Computed values

[r²SCAN with HSE06 band edges] delta′-SrSiO3, point defect V_O, Wyckoff site 4e at 0.4, 0.63, 0.55, growth conditions giving the lowest defect formation energy (remark: further charges may be stable): defect formation energy at the valence band maximum (q = +2) = -5.97 eV, defect formation energy at the valence band maximum (q = +1) = -2.00 eV, defect formation energy at the valence band maximum (q = 0) = 1.13 eV
[r²SCAN with HSE06 band edges] Ca2BiGaO6 (No. 14), point defect F_O, Wyckoff 4e, x = 0.26, y = 0.7, z = 0.05, equilibrated with the competing phases the compound would decompose into (remark: further charges may be stable): defect formation energy at the valence band maximum (q = +1) = -1.15 eV
[r²SCAN with HSE06 band edges] Ba3(AsO4)2 (No. 166), point defect K_Ba, 6c position, (x, y, z) = (0, 0, 0.21), growth chemical potentials minimizing the defect's E_form (remark: further charges may be stable): defect formation energy at the valence band maximum (q = +1) = 1.43 eV, defect formation energy at the valence band maximum (q = 0) = 1.00 eV, defect formation energy at the valence band maximum (q = -1) = 2.34 eV
[r²SCAN with HSE06 band edges] titanite-type CaAlSiO4F, point defect V_O, Wyckoff position 8f (0.2, 0.43, 0.91), at the chemical potential limit most favorable to the defect (remark: further charges may be stable): defect formation energy at the valence band maximum (q = +2) = -5.75 eV, defect formation energy at the valence band maximum (q = +1) = -1.54 eV, defect formation energy at the valence band maximum (q = 0) = 2.02 eV
[r²SCAN with HSE06 band edges] Y2ScN3 (No. 164), point defect C_N, 2d (1/3, 2/3, z) with z = 0.85, growth limit where the defect's ΔH_f is lowest: defect formation energy at the valence band maximum (q = +3) = 0.42 eV, defect formation energy at the valence band maximum (q = +2) = 1.18 eV, defect formation energy at the valence band maximum (q = 0) = 1.02 eV, defect formation energy at the valence band maximum (q = -1) = 1.64 eV
[r²SCAN with HSE06 band edges] AgInS2 (No. 166), point defect Ag_In, at the defect's most favorable μ limit (remark: further charges may be stable): defect formation energy at the valence band maximum (q = 0) = 1.47 eV, defect formation energy at the valence band maximum (q = -1) = 1.72 eV, defect formation energy at the valence band maximum (q = -2) = 2.09 eV
[r²SCAN with HSE06 band edges] cotunnite HfO2, point defect Eu_Hf, at the defect's most favorable μ limit: defect formation energy at the valence band maximum (q = 0) = 2.51 eV, defect formation energy at the valence band maximum (q = -1) = 3.44 eV, defect formation energy at the valence band maximum (q = -2) = 7.34 eV, defect formation energy at the valence band maximum (q = -3) = 12.61 eV
[r²SCAN+rVV10 with HSE06 band edges] Ruddlesden-Popper Ba2ZrS4, point defect V_Zr, at the defect's most favorable μ limit (remark: The perfect crystal gains by a distortion that a defect or a carrier set off in another calculation, so it is probably unstable at 0 K, and these numbers are for the undistorted form): defect formation energy at the valence band maximum (q = +2) = -0.13 eV, defect formation energy at the valence band maximum (q = 0) = 2.04 eV, defect formation energy at the valence band maximum (q = -1) = 3.92 eV, defect formation energy at the valence band maximum (q = -2) = 4.86 eV, defect formation energy at the valence band maximum (q = -3) = 6.59 eV, defect formation energy at the valence band maximum (q = -4) = 7.81 eV
[r²SCAN+rVV10 with HSE06 band edges] Cd4Te3S (Pmm2), Cd vacancy, site 1b at 0 0.5 0.06, in the growth that favours it most: defect formation energy at the valence band maximum (q = +3) = 2.72 eV, defect formation energy at the valence band maximum (q = +2) = 2.00 eV, defect formation energy at the valence band maximum (q = +1) = 2.59 eV, defect formation energy at the valence band maximum (q = 0) = 1.82 eV, defect formation energy at the valence band maximum (q = -1) = 2.05 eV, defect formation energy at the valence band maximum (q = -2) = 2.69 eV
[r²SCAN with HSE06 band edges] Rb2ZnH4 (No. 62), point defect Al_Zn, host decomposition products as atomic reservoirs: defect formation energy at the valence band maximum (q = +1) = -2.78 eV, defect formation energy at the valence band maximum (q = 0) = 1.22 eV, defect formation energy at the valence band maximum (q = -1) = 5.63 eV
[r²SCAN+rVV10 with HSE06 band edges] CdZnSe2 (P3m1), Se vacancy, site 1b at 1/3 2/3 0.85, in the growth that favours it most (remark: further charges may be stable): defect formation energy at the valence band maximum (q = +2) = -0.11 eV, defect formation energy at the valence band maximum (q = +1) = 0.62 eV, defect formation energy at the valence band maximum (q = 0) = 0.60 eV
[r²SCAN with HSE06 band edges] β-NaFeO2-type MgSnN2, point defect H_i, at the defect's most favorable μ limit: defect formation energy at the valence band maximum (q = +1) = -0.62 eV, defect formation energy at the valence band maximum (q = 0) = 1.62 eV
[r²SCAN with HSE06 band edges] Ba4Ga2O7 (No. 14), point defect Er_Ba, Wyckoff site 4e at 0.25, 0.21, 0.96, growth conditions giving the lowest defect formation energy: defect formation energy at the valence band maximum (q = +1) = -2.38 eV, defect formation energy at the valence band maximum (q = -1) = 5.92 eV
[r²SCAN with HSE06 band edges] SrGaAlS4 (No. 125), point defect Mg_Ga, at the defect's most favorable μ limit (remark: further charges may be stable): defect formation energy at the valence band maximum (q = +1) = 1.49 eV, defect formation energy at the valence band maximum (q = 0) = 1.32 eV, defect formation energy at the valence band maximum (q = -1) = 2.13 eV
[r²SCAN+rVV10 with HSE06 band edges] MgSnSb2 (I-42d), interstitial Sn, in the growth that favours it most (remark: further charges may be stable): defect formation energy at the valence band maximum (q = +2) = 0.87 eV, defect formation energy at the valence band maximum (q = +1) = 1.37 eV, defect formation energy at the valence band maximum (q = 0) = 2.02 eV
[r²SCAN with HSE06 band edges] parawollastonite (CaSiO3) (P21/c), F on O's site, site 4e at 0.24 0.63 0.01, in the growth that favours it most: defect formation energy at the valence band maximum (q = +1) = -2.96 eV, defect formation energy at the valence band maximum (q = 0) = 2.49 eV, defect formation energy at the valence band maximum (q = -1) = 6.83 eV